Calculated properties

RPBE ΔSCF on r²SCAN+rVV10 geometries predicts that an I atom (in I3Ti; bonded to Ti, and to Rh of the surface) of reacted TiI4 (split into I3Ti (on Rh) and I (on Rh)) on uncovered (111) face of rhodium (coverage = 1.01/nm2) (remark: its lab check passed, but had no case like this; other products may be lower) has an I 3d5/2 core-level binding energy relative to EF (calibrated against one experimental peak) of 619.54 eV.